First-principles data

| crystal | symmetry | method | remark | result |
|---|---|---|---|---|
| B1 magnesium oxide | - | r2SCAN+U | - | magnetization M 0.00 μ_B/atom |
| CsSrRhH6 | F-43m | HSE06 | - | calculated smallest direct gap 4.03 eV; calculated E_g^SOC 3.98 eV |
| Ba3MgTe4 | Pnma | r²SCAN | - | atomic volume 39.9 Å3/atom |
| NdCrO3 | Pnma | r2SCAN+U | 4f moments left out | magnetization M 0.00 μ_B/atom |
| RuPoBr6 | R-3m | r2SCAN+rVV10 | - | magnetization M 0.00 μ_B/atom |
| Sc2Sn | P-62m | r²SCAN | - | atomic volume 24.1 Å3/atom |
| NaCoH4 | Imma | r²SCAN | - | theoretical gravimetric H2 release capacity 4.69 % |
| copper peroxide (CuO2) | Pa-3 | r2SCAN+U | the magnetic order is undecided | maximum magnetic moment on an individual atom 0.95 μB; saturation magnetisation μ_0M_s 0.00 T |
| RhZrTe4 | P21/m | r2SCAN+rVV10 | - | D_calc 6.97 g/cm^3; E_compound − E_competing phases 121 meV/atom; cohesive energy 4.28 eV/atom; DOS at E_F 0.43 per eV per atom |
| Cu3Pd(P2O7)2 | P-1 | r2SCAN+rVV10 | - | atomic volume 11.7 Å3/atom |
| Nb4S5 | Cmc21 | r2SCAN+rVV10 | - | mean discharge potential against lithium with a lower cut-off of 0.05 V 1.11 V; Li storage capacity down to 0.05 V 504 mAh/g; volume expansion on discharge to 0.05 V vs. Li metal 94 % |
| TaNbSi2N6 | Pm | r²SCAN | - | calculated smallest direct gap 1.80 eV |
| Sr2BiFeO6 | C2/m | G0W0 from r2SCAN | - | minimum spin-conserving direct band gap (r2SCAN+G0W0) 1.28 eV; splitting between majority- and minority-spin conduction band minima in r²SCAN-based G0W0 0.00 eV; QP gap E_g from r2SCAN-based G0W0 1.28 eV; VBM spin splitting from G0W0 with an r2SCAN starting point 0.00 eV |
| Mn2IrO6 | P21/c | r2SCAN+U | - | D_calc 7.40 g/cm^3; E_compound − E_competing phases 8 meV/atom; DOS at E_F 0.19 per eV per atom |
| Ag2TaSbO6 | R-3 | r²SCAN | - | B_0 196 GPa |
| Cu3GaO6 | Pc | r²SCAN | - | atomic volume 9.5 Å3/atom |